Computed values

crystal & space group & case & functional & remark & mean phonon-defect scattering rate from the mass change alone (2 THz) [ns⁻¹] & mean phonon-defect scattering rate from the mass change alone (3 THz) [ns⁻¹] & mean phonon-defect scattering rate from the mass change alone (4 THz) [ns⁻¹] & mean phonon-defect scattering rate from the mass change alone (6 THz) [ns⁻¹] & mean phonon-defect scattering rate from the mass change alone (8 THz) [ns⁻¹] & mean phonon-defect scattering rate from the mass change alone (12 THz) [ns⁻¹] \\
\hline
3C-carborundum & F-43m & Ca_C defect, 1E20 defects/cm3, defect charge +3 e, 1 unpaired e⁻, Ca relaxed away from the ideal site, free-carrier scattering not included & r²SCAN + T-matrix and Boltzmann transport & this method missed its lab check on dopants that give free carriers; leaves out scattering by the defect's spin or reorientation & 0.069 & 0.40 & 1.5 & 14 & 66 & 28 \\